Simulation summary

r2SCAN+SOC gives In2SbSe (P4/mmm) a density of states within about 0.4 eV of the Fermi energy of 0.304 states/eV per atom.
GGA-PBEsol gives a neutral missing strontium atom in SrSnS2F (P4/nmm) (40-atom supercell) (remark: doubtful) a density of states within about 0.4 eV of the Fermi energy of 0.311 states/eV per atom.